{"formula": "rearranged configuration of clean monoclinic ZrO₂(001) after HF adsorption at 8.4 molecules/nm²", "case": "reaction HF(g) → HF(surface, split or whole), surface unit cell of 1.07 nm²", "xc": "RPBE//r2SCAN+rVV10", "remark": "not checked against measurements; a rebuilt layer, which a real surface needn't reach", "mean reaction energy (from zero up to this coverage) [eV]": -1.11, "mean reaction energy (from 5.6 per nm² up to this coverage) [eV]": -0.59}
{"formula": "clean Ag(111) surface after uptake of 1.2 S atoms/nm²", "case": "reaction H2S(g) → S(surface) + H2(g), surface unit cell of 0.86 nm²", "xc": "r2SCAN+rVV10", "remark": "this method missed its lab check", "mean reaction energy (from zero up to this coverage) [eV]": -0.69}